Computed values

Calculations on AlH(N(CH$_3$)$_2$)2 on the Al-terminated Ni$_2$Al$_3$(10$\bar{1}$1) slab with rev-vdW-DF2 yield an adsorption-induced change in zero-point energy of 0.05 eV, a ΔΦ (after minus before adsorption) at one adsorbate per 1.21 nm² of -0.34 eV and a highest adsorbate normal-mode frequency (harmonic approximation) of 3011 cm-1.

Calculations on Al/Ru-terminated RuAl(110) with adsorbed CH$_2$CO with rev-vdW-DF2 (remark: some starts fell apart, so it may be short-lived) yield an adsorption-induced change in zero-point energy of 0.07 eV, a sum of net atomic Bader charges over the adsorbate of -1.01 e, a ΔΦ (after minus before adsorption) at one adsorbate per 1.01 nm² of -0.04 eV and a highest adsorbate normal-mode frequency (harmonic approximation) of 3117 cm-1.